First-principles data

formula	system	functional	remark	C_Q(¹⁷O) [MHz]	quadrupolar asymmetry
low-density a-InGaZnO4 model with ρ = 5.24 g·cm⁻³	O atom (neighbours Ga at 1.91 Å (which has 4 O), In at 2.14 Å (5 O), In at 2.25 Å (6 O), In at 2.38 Å (5 O); 2.7 Å from the defect) at an O vacancy holding one H (charge +1; as H on metal; the missing O was bonded to 2 In and 1 Ga; nearest metals Ga at 1.8 Å, In at 2.3 Å, In at 2.4 Å, Ga at 3.3 Å and In at 3.4 Å)	HSE06 on r2SCAN geometries	such values missed their lab check; a learned potential made the glass	3.67	0.65